| formula | symmetry | theory | volume [Å³/atom] |
|---|---|---|---|
| Cs3RbMg4Bi4 | I4mm | DFT-PBEsol | 36.9 |